First-principles data

a-In–Ga–Zn–O with cation ratio In:Ga:Zn = 2:3:1, H atom (neighbours Ga at 1.58 Å (which has 3 O), Ga at 2.10 Å (4 O); nearest O at 2.48 and 2.59 Å) at an O vacancy holding one H (charge +1; as H on metal; the missing O was bonded to 2 Ga and 1 Zn; nearest metals Ga at 1.7 Å, Zn at 2.2 Å, Ga at 2.2 Å, Zn at 2.8 Å and Ga at 3.2 Å) by HSE06 on r²SCAN geometries (remark: such values missed their lab check, which had only other elements; a learned potential made the glass; includes a lasting rearrangement of the glass) → C_Q (e²qQ/h) of ²H 0.083 MHz, quadrupole asymmetry parameter η 0.11